When CrO2 (space group I4/m) is calculated with PBE, the density ρ is 3.94 g/cc, the energy relative to competing phases is 51 meV per atom, the cohesive energy E_c is 5.31 eV atom⁻¹ and the Fermi-level density of states is 0.33 per eV per atom. Measurements on CrO2 (P42/mnm) find a cohesive energy of 5.16 eV per atom. Measurements on CrO2 (rutile, P42/mnm) find a density of 4.83 g/cm³. When CsCo2Te2 (space group I4/mmm) is calculated with r2SCAN+rVV10, the volume is 27.1 Å³/atom. When triclinic Fe₄K₁₃O₁₇ (space group P1) is calculated with r2SCAN+U (remark: the magnetic order is undecided), the max. atomic moment is 2.34 μ_B, the magnetization is 0.09 T and the energy gain of the FM state over the most stable alternative spin configuration is -1 meV per magnetic atom. We ran PBE on Sm3Ni5Zn (space group P-3m1) and found that its volume is 16.6 Å³/atom. We ran r2SCAN on orthorhombic ZrCuRbSe₃ (space group Cmcm) and found that its volume is 25.6 Å³/atom. When cubic TlNbZr₂ (space group Fm3̄m) is calculated with PBE, the total magnetic moment per atom is 0.00 μB per atom. We ran r2SCAN on monoclinic Ir₃VGe₄ (space group Pm) and found that its density ρ is 12.09 g/cc, its cohesive energy E_c is 5.49 eV atom⁻¹ and its Fermi-level density of states is 0.39 per eV per atom. We ran r2SCAN on monoclinic K₃BP₂ (space group C2/c) and found that its total magnetic moment per atom is 0.00 μB per atom. When tetragonal VBa₃O₅ (space group I4/mcm) is calculated with r2SCAN, the calculated E_g (direct) is 0.61 eV. We ran PBE on orthorhombic LiNaTe (space group Pnma) and found that its density ρ is 3.52 g/cc, its energy relative to competing phases is -12 meV per atom and its cohesive energy E_c is 2.71 eV atom⁻¹. We ran HSE06 on BaWON2 (space group Cmc21) and found that its calculated band-gap energy is 1.82 eV. When tetragonal HfK₂I₆ (space group I4/m) is calculated with vdW-DF-cx, the total magnetic moment per atom is 0.00 μB per atom. When tetragonal UK₂S₄ (space group I4/mmm) is calculated with r2SCAN+rVV10, the total magnetic moment per atom is 0.00 μB per atom. We ran r2SCAN on rhombohedral NiFe₃ (space group R3̄m) and found that its volume is 11.5 Å³/atom. We ran r2SCAN+U on La2CoRuO6 (space group P21/c) (remark: the magnetic order is undecided) and found that its max. atomic moment is 2.56 μ_B. We ran r2SCAN on monoclinic HfYF₇ (space group P2₁) and found that its total magnetic moment per atom is 0.00 μB per atom. When Cs2CaScI6 (space group P-6m2) is calculated with r2SCAN, the volume is 44.3 Å³/atom. When BaTi3GaBi4 (space group P6/mmm) (no spin) is calculated with r2SCAN, the formation energy is -0.39 eV atom⁻¹. When monoclinic AlHSe (space group C2/m) is calculated with r2SCAN+rVV10, the density ρ is 3.44 g/cc, the energy relative to competing phases is 0 meV per atom and the cohesive energy E_c is 3.51 eV atom⁻¹. We ran r2SCAN on monoclinic K₂NiC₂O₆ (space group C2/m) and found that its volume is 11.8 Å³/atom. When trigonal AlMoSi (space group P3₁12) is calculated with r2SCAN, the calculated band-gap energy is 0.00 eV. We ran r2SCAN on HfFeP (space group P-62m) and found that its max. atomic moment is 1.99 μ_B, its magnetization is 0.00 T, its absolute value of the spin polarization at E_F is 0.0 % and its energy gain of the FM state over the most stable alternative spin configuration is -65 meV per magnetic atom. We ran r2SCAN on tetragonal BeCoMgH₅ (space group P4/nmm) (without spin polarization) and found that its formation energy is -0.08 eV atom⁻¹. We ran r2SCAN on rhombohedral BiGaB₂O₆ (space group R3̄) and found that its total magnetic moment per atom is 0.00 μB per atom.